Calculated properties

## elementary step CHNH<sub>2</sub>* + * → CNH<sub>2</sub>* + H* on Mo(111)
harmonic transition-state theory on optB88-vdW//rev-vdW-DF2 results
remark: the same calculation in rev-vdW-DF2 missed its lab check on barriers
log10 of the rate constant of the forward reaction in s⁻¹ at 200 °C: 10.3
log10 of the rate constant of the forward reaction in s⁻¹ at 300 °C: 10.8
log10 of the rate constant of the forward reaction in s⁻¹ at 400 °C: 11.1
base-10 logarithm of the per-site reverse rate constant in s⁻¹ at 300 °C and unit coverages: 4.9

## gas-phase EI fragmentation AlOCl + e⁻ → [AlCl]⁺ + O + 2e⁻
PBE0-D3(BJ)//ωB97X-D3(BJ) results
remark: not checked against measurements
thermodynamic threshold energy at 0 K: 13.28 eV

## abstraction TiF<sub>4</sub>(g) + CH<sub>3</sub>(g) → TiF<sub>3</sub>(g) + CH<sub>3</sub>F(g)
transition-state theory with Eckart tunneling on ωB97M-V//ωB97X-D3(BJ) results
remark: not checked against measurements
log10 k<sub>HPL</sub> at 100 °C (k in cm³/molecule/s): -28.3
log10 k<sub>HPL</sub> at 200 °C (k in cm³/molecule/s): -24.9
log10 k<sub>HPL</sub> at 300 °C (k in cm³/molecule/s): -22.7
log10 k<sub>HPL</sub> at 400 °C (k in cm³/molecule/s): -21.1

## aqueous conversion of [Fe(OH)2(H2O)3] (distorted trigonal bipyramidal, quintet) to [Fe(OH)2(H2O)] (trigonal planar, quintet), mass-balanced with liquid-phase water
PBE0-D3(BJ)/SMD//B3LYP-D4 with no outer waters results
remark: not checked against measurements
ΔG°(25 °C): 8.6 kJ/mol

## electron-induced loss of a singly charged oxygen cation from gas-phase RhO(OH) leaving neutral Rh(OH) and 2 free electrons
r2SCAN-D4//ωB97X-D3(BJ) results
remark: not checked against measurements
thermodynamic threshold energy at 0 K: 18.33 eV

## (0001) face of ruthenium with 25% of its hcp hollows filled by oxygen in a 2×2 superstructure, Si atom (bonded to 3 H and N) of intact adsorbed SiH3(NMe2), adsorbed at a surface density of 0.99 × 10¹⁴ per cm²
r2SCAN+rVV10 results
remark: at best metastable, as a reacted form is lower
shortest Si-H bond distance: 1.47 angstrom
d<sub>max</sub>(Si–H): 1.49 angstrom
bond length d(Si-N): 1.80 angstrom
vertical distance above the highest heavy atom of the adsorbate-free surface: 2.0 angstrom

## polar orthorhombic (Pca21) Hf<sub>0.5</sub>Zr<sub>0.5</sub>O<sub>2</sub> with Sc on 12.5% of the cation sites and compensating vacancies on 3.12% of the O sites, 0 GPa, one Hf<sub>14</sub>Zr<sub>14</sub>Sc<sub>4</sub>O<sub>62</sub> quasirandom supercell, lowest of the unconstrained ferroelectric switching paths found, 32 formula units
r2SCAN meta-GGA results
remark: not checked against measurements
ferroelectric switching energy barrier: 22.8 meV per formula unit

## bromellite (BeO), P<sub>Be</sub>, charge state +3, free-carrier scattering neglected, directionally averaged
r2SCAN + T-matrix and Boltzmann transport results
remark: this method missed its lab check on dopants that give free carriers; the defect's scattering is probably a little low
phonon thermal conductivity at 300 K and a defect density of 1 × 10¹⁷ cm⁻³: 353 W/mK
lattice thermal conductivity at 300 K for a defect concentration of 1 × 10¹⁸ cm⁻³: 346 W/mK
lattice thermal conductivity (LTC) with 1 × 10^19 defects/cm^3 at T = 300 K: 291 W/mK
lattice thermal conductivity (LTC) with 1 × 10^20 defects/cm^3 at T = 300 K: 143 W/mK
phononic thermal conductivity at 300 K with 1 × 10²¹ defects per cubic centimetre: 52.4 W/mK

## pristine CoSi<sub>2</sub>(111) terminated by a complete Si–Co–Si triple layer, C atom (bonded to 3 H and Al; one of 2 alike) of intact adsorbed AlMe2Cl, adsorbed at a surface density of 0.91 × 10¹⁴ per cm²
r2SCAN+rVV10 results
remark: at best metastable, as a reacted form is lower
shortest C-H bond distance: 1.09 angstrom
d<sub>max</sub>(C–H): 1.10 angstrom
bond length d(C-Al): 1.98 angstrom
vertical distance above the highest heavy atom of the adsorbate-free surface: 3.0 angstrom

## cubic GaAs, Mn<sub>Ga</sub>, minimum-energy configuration at every charge state
HSE06 hybrid DFT results
principal value of the isotropic elastic dipole tensor, P, for q = -1 and E<sub>F</sub> = E<sub>VBM</sub> (positive = expansive): 2.2 eV

## Ir [Fm-3m, cubic], pulled along [100] under a steady isostatic pressure of 4 GPa, otherwise free to deform, stress and strain zeroed after pressurization
r2SCAN meta-GGA results
remark: past the first instability in r2SCAN
lateral strain normal to both the tensile axis and [010] at 27.5% elongation: -5.6 %
lateral strain normal to both the tensile axis and [010] at 30% elongation: -5.9 %
lateral strain normal to both the tensile axis and [010] at 32.5% elongation: -6.3 %

## the gas-phase ion-pair formation e⁻ + WF6(SMe2) → WF6⁻ + Me2S⁺ + e⁻
B2GP-PLYP-D3(BJ)//ωB97X-D3(BJ) results
remark: not checked against measurements
thermodynamic threshold energy at 0 K: 5.69 eV

## amorphous SiO2 with 4.1 OH per nm², reaction O-H* + HfCp(OMe)3 → O-Hf(C5H5)(OMe)2* + MeOH (HfCp(OMe)3 = (cyclopentadienyl)trimethoxohafnium), 1.45 nm² cell, gas at 10 Pa
transition-state theory on rev-vdW-DF2//r2SCAN+rVV10 results
remark: not checked against measurements; one patch of a glass that a learned potential made; the slab has a lower form
k<sub>B</sub> T² d ln k<sub>des</sub>/dT for the gaseous product at 250 °C: 0.41 eV
log10 k<sub>des</sub> (k<sub>des</sub> in s⁻¹) for the gaseous product at 250 °C: 12.9

## Si(111) with a monolayer of hydrogen (one H bound to each top Si), reaction Si-H* + Si2Cl6 → Si-Si(SiCl3)Cl2* + HCl (ligand exchange on a hydrogen-ended surface; SiCl3 = trichlorosilyl), periodic cell with a 1.15 nm² cross section
r2SCAN+rVV10 results
remark: its k-points omit Γ, so the gap may be too wide
lowest unoccupied eigenvalue of the final-state slab (E<sub>vac</sub> = 0, any gas-phase product removed): -4.04 eV

## gaseous CF3CO, name: trifluoroacetyl radical
binary-encounter-Bethe (BEB) theory on Hartree-Fock orbitals with an ωB97M-V threshold results
remark: not checked against measurements
total electron impact ionisation cross-section at 70 eV: 6.04 Å²
total electron impact ionisation cross-section at 100 eV: 6.60 Å²
total electron impact ionisation cross-section at 200 eV: 6.15 Å²
total electron impact ionisation cross-section at 500 eV: 4.11 Å²
total electron impact ionisation cross-section at 1000 eV: 2.63 Å²

## amorphous WO<sub>3</sub> with an OH density of 4.1 nm⁻², as a model of native W oxide, reaction Ru(dmpd)2 → C14H21Ru* + H* (by C-H scission; Ru(dmpd)2 = bis(2,4-dimethylpentadienyl)ruthenium), A = 1.46 nm², P = 10 Pa
transition-state theory on HSE06-D3(BJ)//r2SCAN+rVV10 results
remark: r2SCAN+rVV10 missed its lab check on sticking probabilities; a higher saddle may lie on the way; a structure isn't fully relaxed; an unconfirmed saddle; an upper limit; its electronic state is in doubt; one patch of a glass that a learned potential made; the product can fall back, so it assumes a further step that takes 1 s; with estimated vibrations
base-10 logarithm of the per-site net rate in s⁻¹ at 150 °C, assuming no competing reactions: -19.0
base-10 logarithm of the per-site net rate in s⁻¹ at 250 °C, assuming no competing reactions: -18.0
base-10 logarithm of the per-site net rate in s⁻¹ at 350 °C, assuming no competing reactions: -17.3
base-10 logarithm of the per-site net rate in s⁻¹ at 450 °C, assuming no competing reactions: -16.8